DFT results

Compound & System & Theory & Remark & Log10 of an upper bound on the rate constant in cm³ molecule⁻¹ s⁻¹ (100 °C, high-pressure limit) & Log10 of an upper bound on the rate constant in cm³ molecule⁻¹ s⁻¹ (200 °C, high-pressure limit) & Log10 of an upper bound on the rate constant in cm³ molecule⁻¹ s⁻¹ (300 °C, high-pressure limit) & Log10 of an upper bound on the rate constant in cm³ molecule⁻¹ s⁻¹ (400 °C, high-pressure limit) \\
\hline
gas-phase conversion of InCl$_{3}$ to In(OOH)Cl$_{2}$ via protonolysis by H$_{2}$O$_{2}$ with release of HCl & - & collision-limit rate theory on PW6B95-D3(BJ)//ωB97X-D3(BJ) & the same calculation in ωB97M-V missed its lab check on rates; no saddle was found, and the real rate may be far lower & -21.1 & -18.6 & -17.0 & -15.8 \\
gas-phase reaction Hf(CH3O)3Cp + cyclo[NHSiH2NHSiH2] → Hf(NHSiH2NHSiH2OCH3)(CH3O)2Cp & second reactant: a molecular model of a silazane ring of two Si; surface modeled: silicon nitride & collision-limit rate theory on ωB97M-V//ωB97X-D3(BJ) & not checked against measurements; no saddle was found, and the real rate may be far lower; the new group bends back onto the metal, which a surface may not allow; a structure keeps a stray imaginary mode; a second search found a slower path, over a saddle & -9.6 & -9.5 & -9.5 & -9.5 \\
gas-phase conversion of Sc(OH)Br$_{2}$ to Sc(OH)$_{2}$Br via protonolysis by H$_{2}$O with release of HBr & - & collision-limit rate theory on ωB97M-V//ωB97X-D3(BJ) & this method missed its lab check on rates; no saddle was found, and the real rate may be far lower; the pair may be trapped as a complex & -14.0 & -12.9 & -12.1 & -11.6 \\
gas-phase ligand exchange between TaH$_{3}$Br$_{2}$ and AlH$_{3}$ to form TaH$_{4}$Br and AlH$_{2}$Br & - & collision-limit rate theory on ωB97M-V//ωB97X-D3(BJ) & not checked against measurements; no saddle was found, and the real rate may be far lower; the pair may be trapped as a complex & -13.9 & -12.7 & -11.9 & -11.3 \\
gas-phase ligand exchange Hf(N(CH3)2)4 + Zn(C2H5)2 → Hf(N(CH3)2)3(C2H5) + Zn(N(CH3)2)(C2H5) & - & collision-limit rate theory on ωB97M-V//ωB97X-D3(BJ) & not checked against measurements; no saddle was found, and the real rate may be far lower & -18.8 & -16.7 & -15.2 & -14.2 \\
the gas-phase ligand exchange VOCl3 + AlI3 → VOCl2I + AlClI2 & - & collision-limit rate theory on PW6B95-D3(BJ)//ωB97X-D3(BJ) & not checked against measurements; no saddle was found, and the real rate may be far lower & -9.7 & -9.7 & -9.6 & -9.6 \\
vapor-phase ligand redistribution InCl$_{3}$ + Al(N(CH$_{3}$)$_{2}$)3 → In(N(CH$_{3}$)$_{2}$)Cl$_{2}$ + Al(N(CH$_{3}$)$_{2}$)2Cl & - & collision-limit rate theory on ωB97M-V//ωB97X-D3(BJ) & not checked against measurements; no saddle was found, and the real rate may be far lower; the pair may be trapped as a complex & -9.8 & -9.7 & -9.6 & -9.6 \\
gas-phase conversion of Al(CH$_{3}$)$_{2}$Cl to Al(CH$_{3}$S)(CH$_{3}$)$_{2}$ via protonolysis by CH$_{3}$SH with release of HCl & - & collision-limit rate theory on PW6B95-D3(BJ)//ωB97X-D3(BJ) & the same calculation in ωB97M-V missed its lab check on rates; no saddle was found, and the real rate may be far lower & -18.9 & -17.1 & -15.9 & -15.0 \\